When Y2Ru2Si (space group C2/c) is calculated with r2SCAN (remark: metallic, and in good metals electrons carry most of the heat), the B/G is 4.28, the speed of sound (longitudinal) is 4.79 km/s, the transverse sound velocity is 2.02 km/s, the average elastic wave velocity v_m is 2.29 km/s, the θ_D is 252 K and the κ_min is 0.68 W/(m K).